formula, symmetry, case, method, formation energy [eV]
Mg2Zn3S4Se, Cm, "neutral S vacancy (site 4 of 4), 30-atom supercell, elemental reference states", hybrid DFT (HSE06), 4.23
Sc4RhPt2Pd, R-3m, "neutral Sc vacancy (next to 3 Pd, 4 Pt and 1 Rh), 32-atom supercell, elemental reference states", DFT (PBEsol), 2.85
barium yttrium oxide (BaY2O4), Cmcm, "neutral O vacancy (next to 3 Y), 28-atom supercell, elemental reference states", DFT (PBEsol), 6.72
TaWV2S8, P3m1, "neutral S vacancy (site 6 of 8), 36-atom cell, from the pure elements", rev-vdW-DF2, 1.51
RhPd4, R-3m, "neutral Pd vacancy (next to 12 Pd), 35-atom cell, Pd-rich", DFT (PBEsol), 1.45
Cu5Si, Cm, "neutral Cu vacancy (site 1 of 5), 36-atom cell, Cu-rich", r²SCAN+D3(BJ), 0.84
Ca2La4As3N2, I4/mmm, "neutral N vacancy, 33-atom supercell, elemental reference states", DFT (PBEsol), 2.85
Sr6Sn2O, P21/c, "neutral Sn vacancy, 36-atom supercell, elemental reference states", MACE-MPA-0+D3(BJ) (machine-learned potential), 3.55